Simulation summary

Sn4SSe2Te (space group R3m), on the lattice of Ge4SSe2Te | SOGGA11 (remark: doubtful: it relaxed to a cell whose proportions differ from the given one's by over 8%) | density of states within about 0.2 eV of the Fermi level 0.159 states/eV per atom
GaB2NSb2 (space group P3m1), on the lattice of GaB2NAs2 | MS2 | density of states within about 0.2 eV of the Fermi level 0.088 states/eV per atom